When Li4Be3P3O12Cl sodalite is calculated with r2SCAN, the splitting of the top two valence bands is 0.00 eV.
We ran r2SCAN on Hf6NS (R-3) (remark: metallic, and in good metals electrons carry most of the heat) and found that its B/G ratio is 1.96, its longitudinal speed of sound is 4.36 km/s, its transverse elastic wave velocity vt is 2.41 km/s, its vm is 2.68 km/s, its Debye temperature (ΘD) is 299 K and its minimal lattice thermal conductivity (k_min) is 0.72 W m-1 K-1.